Calculated properties

According to PBEsol on r2SCAN geometries, Ru$_\text{i}$ diffusion in cubic Ta (space group Im$\bar{3}$m) (remark: not checked against measurements; a lower path may be missing) has a solution energy at the highest saddle point, relative to bulk Ru of 3.68 eV.

According to HSE06 hybrid DFT, a B-for-Ge substitution in alpha-quartz GeO$_{2}$ (space group P3$_{1}$21) (charge 0, spin 1/2, about C1 symmetry, nucleus: Ge with 4 O at 1.73 to 1.78 Å, 1.78 Å from the atom with the most spin) (remark: the isotropic part lacks core polarization) has a ⁷³Ge isotropic HF parameter a of 23.9 MHz and a b(⁷³Ge) (hyperfine tensor with A∥ = a + 2b) of 0.47 MHz.

At the RPBE on r2SCAN+rVV10 geometries level, a shorted capacitor of polar (Pca21) Hf0.5Zr0.5O2 (001) between W(110) electrodes (8 cation planes thick, ordered alloy, bcc W strained to fit the film, abrupt single-domain model, polarization counted from cubic fluorite, with 1/2 O removed for each outermost cation at its top interface, polarized toward the top interface) (remark: not checked against measurements) shows an out-of-plane electric field in the film (negative when opposite to the polarization) of -2.5 MV/cm.

At the r2SCAN+rVV10 level, (Ca, Zr) co-doped layered hexagonal AlN with 16.7% Ca and 16.7% Zr on the cation sites, layers held flat (stress-free, Al$_{32}$Ca$_{8}$Zr$_{8}$N$_{48}$ SQS supercell, one configuration) (remark: not checked against measurements) shows a ΔE relative to wurtzite of 162.5 meV per formula unit.